Compound & Space group & System & Functional & Remark & Result \\
\hline
SrHOI & C2/m & neutral O vacancy, 32-atom cell, from the pure elements & SevenNet-l3i5 (machine-learned potential) & - & defect formation energy 4.16 eV \\
BaAg2VS4 & I222 & (010) surface, 7.0 Å film & EV93 & - & ionization energy 4.27 eV \\
Ca$_{3}$NbN$_{3}$ & Cmcm & carbon atom occupying a nitrogen lattice site (6-fold site), 1 of 12 replaced & r2SCAN+rVV10 & doubtful: the cells may be in different spin or electronic states, so their differences needn't come from the stated change & net spin moment of the cell 0.333 μB; largest spin moment on one atom 0.081 μB \\
MgHf$_{3}$Pt$_{2}$ & Pmc2$_{1}$ & - & MACE-MPA-0 (machine-learned potential) & - & shear modulus (Hill average) 41.46 GPa; Young's modulus (Hill average) 112.2 GPa; Poisson's ratio (Hill average) 0.353; longitudinal speed of sound in a polycrystal 3.720 km/s; transverse speed of sound in a polycrystal 1.772 km/s; elastic Debye temperature 218.9 K \\